Compound	Case	Method	Remark	Transition-state energy (relative to the separated reactants) [eV]	Activation barrier (from the adsorbed state) [eV]	Reaction energy (from the separated reactants to the adsorbed products) [eV]	Reaction energy (from the separated reactants to the separated products) [eV]
amorphous SiO2 with 4.1 OH per nm²	reaction O-H* + TiCl4 → O-TiCl3* + HCl at a full inhibitor layer of acetic acid (bound by AcOH + OH* → C2H3O2* + H2O; 3.4 per nm²), 1.45 nm² cell	rev-vdW-DF2//r²SCAN+rVV10	not checked against measurements; one patch of a glass that a learned potential made; the slab has a lower form	0.77	1.43	0.17	0.32